Simulation summary

We ran r²SCAN+rVV10 on monoclinic C<sub>10</sub>H<sub>12</sub>AgAsF<sub>6</sub>N<sub>4</sub> (space group C2/c) and found that its n(Ag 4d) per atom summed over filled states is 9.8, its barycentre of the filled part of the Ag 4d band referenced to the valence band edge E<sub>v</sub> is -2.36 eV, its n(C 2p) per atom summed over filled states is 2.8, its barycentre of the filled part of the C 2p band referenced to the valence band edge E<sub>v</sub> is -5.34 eV, its n(As 4s) per atom summed over filled states is 0.6 and its barycentre of the filled part of the As 4s band referenced to the valence band edge E<sub>v</sub> is -12.18 eV.

We ran r²SCAN on K2CdP2O7 (space group C2/c) and found that its n(O 2p) per atom summed over filled states is 5.1 and its barycentre of the filled part of the O 2p band referenced to the valence band edge E<sub>v</sub> is -2.58 eV.

We ran r²SCAN+rVV10 on Na2Mg2BiAs (space group P4mm) and found that its n(As 4p) per atom summed over filled states is 4.9 and its barycentre of the filled part of the As 4p band referenced to the valence band edge E<sub>v</sub> is -2.06 eV.

We ran r²SCAN on Na2UO3(IO3)4 (space group C2) and found that its n(U 6d) per atom summed over filled states is 1.7, its barycentre of the filled part of the U 6d band referenced to the valence band edge E<sub>v</sub> is -3.19 eV, its n(U 5f) per atom summed over filled states is 2.6, its barycentre of the filled part of the U 5f band referenced to the valence band edge E<sub>v</sub> is -1.55 eV, its n(I 5p) per atom summed over filled states is 2.2 and its barycentre of the filled part of the I 5p band referenced to the valence band edge E<sub>v</sub> is -4.81 eV.

When monoclinic RbAg<sub>2</sub>CuTe<sub>2</sub> (space group C2/m) is calculated with r²SCAN+rVV10, the n(Te 5s) per atom summed over filled states is 1.8, the barycentre of the filled part of the Te 5s band referenced to the valence band edge E<sub>v</sub> is -11.64 eV, the n(Te 5p) per atom summed over filled states is 4.9 and the barycentre of the filled part of the Te 5p band referenced to the valence band edge E<sub>v</sub> is -2.99 eV.

We ran r²SCAN+rVV10 on orthorhombic C<sub>5</sub>H<sub>7</sub>Cl<sub>2</sub>N<sub>5</sub> (space group Pnma) and found that its n(Cl 3p) per atom summed over filled states is 5.7 and its barycentre of the filled part of the Cl 3p band referenced to the valence band edge E<sub>v</sub> is -0.93 eV.

We ran r²SCAN+U on trigonal FeRh<sub>2</sub>O<sub>6</sub> (space group P-31m) and found that its n(Fe 3d) per atom summed over filled states is 5.6, its barycentre of the filled part of the Fe 3d band referenced to the Fermi energy is -6.66 eV, its n(Rh 4d) per atom summed over filled states is 6.9, its barycentre of the filled part of the Rh 4d band referenced to the Fermi energy is -3.81 eV, its n(O 2p) per atom summed over filled states is 4.8 and its barycentre of the filled part of the O 2p band referenced to the Fermi energy is -3.96 eV.

We ran r²SCAN on bismuth ruthenium oxide pyrochlore and found that its n(O 2p) per atom summed over filled states is 4.9 and its barycentre of the filled part of the O 2p band referenced to the Fermi energy is -4.61 eV.